DFT results

La2Rh3Ge (R-3m), (10-14) surface / GGA-PBEsol (remark: perhaps lowered by a distortion) / γ$_{surf}$: 1.33 J/m²
AgAlO$_{6}$Ti$_{2}$ (C2/m, monoclinic) / r²SCAN / mass per unit volume: 4.98 g/cm³ / energy above the lowest-energy combination of other phases: 55 meV atom⁻¹ / cohesive energy (E$_{coh}$): 6.10 eV/atom
Ag$_{3}$Ga$_{2}$P$_{3}$ (P6$_{3}$, hexagonal) / r2SCAN+rVV10 / mass per unit volume: 5.90 g/cm³ / energy above the lowest-energy combination of other phases: 238 meV atom⁻¹ / cohesive energy (E$_{coh}$): 3.30 eV/atom / density of states at the Fermi level: 0.29 per eV per atom
Ba$_{4}$O$_{12}$Ta$_{3}$Ti (Im$\bar{3}$m, cubic) / r²SCAN / heat of formation: -3.24 eV/atom
ThFe (Cmcm) / r²SCAN / volume per atom: 22.8 Å^3/atom
(001)-oriented HgPt surface (P4/n, tetragonal) / r²SCAN / γ$_{surf}$: 0.75 J/m²
As$_{2}$Sr$_{3}$ (R$\bar{3}$c, rhombohedral), NSP calculation / r²SCAN / calculated minimum direct band gap: 1.28 eV
(112)-oriented Na$_{2}$O$_{4}$SnZn surface (I$\bar{4}$2m, tetragonal) / r²SCAN / γ$_{surf}$: 0.89 J/m²
Mo$_{4}$Si (R32, rhombohedral) / r²SCAN / heat of formation: -0.23 eV/atom
CoGePd (Cmcm, orthorhombic), NSP calculation / r²SCAN / mass per unit volume: 9.90 g/cm³ / cohesive energy (E$_{coh}$): 4.29 eV/atom / density of states at the Fermi level: 1.03 per eV per atom
MgNiFeSnSe4 (Pmm2) / r2SCAN+rVV10 / heat of formation: -0.61 eV/atom
Cu8Cr4Ge3O16 (P2/m) / r2SCAN+U / heat of formation: -1.55 eV/atom
Ge$_{3}$MoO$_{6}$ (P$\bar{1}$, triclinic) / r2SCAN+U+rVV10 / calculated minimum direct band gap: 1.55 eV
Ag$_{2}$O$_{5}$S$_{2}$ (C2, monoclinic) / r2SCAN+rVV10 / calculated minimum direct band gap: 2.21 eV
Cu$_{2}$O$_{7}$Sr$_{2}$Tc$_{2}$ (P1, triclinic) / r2SCAN+U / modulus of rigidity: 65 GPa / E: 173 GPa
LiMgN$_{6}$Sc$_{3}$V$_{2}$ (R3m, rhombohedral) / r²SCAN / modulus of rigidity: 141 GPa / E: 341 GPa
Ba$_{3}$Bi$_{4}$Zn$_{3}$ (P6$_{3}$mc, hexagonal) / r²SCAN / magnetization M: 0.00 μB per atom
Ba4CaGe (P4/nmm) / r²SCAN (remark: the magnetic order is undecided) / magnetization M: 0.04 μB per atom
MgFeAs (P4/nmm) / r²SCAN / magnetization M: 0.00 μB per atom
Bi4O5S (P2/c) / r2SCAN+rVV10 / calculated minimum direct band gap: 1.89 eV
CrFe5C3 (P2/m) / GGA-PBEsol / modulus of rigidity: 113 GPa / E: 295 GPa
H$_{8}$N$_{2}$O$_{3}$Re (P1, triclinic) / r2SCAN+rVV10 / volume per atom: 6.9 Å^3/atom
Fe$_{6}$GaIn$_{3}$MnO$_{18}$Ti (Pc, monoclinic) / r2SCAN+U / mass per unit volume: 5.58 g/cm³ / energy above the lowest-energy combination of other phases: 56 meV atom⁻¹
cubic O$_{2}$Th / r²SCAN / mass per unit volume: 9.98 g/cm³ / cohesive energy (E$_{coh}$): 8.07 eV/atom [experiment: density = 10 g/cm³ (face-centered cubic, 298 K, x-ray), cohesive energy = 7.95 eV per atom (cubic, atomization enthalpy at 298 K, thermochemical cycle)]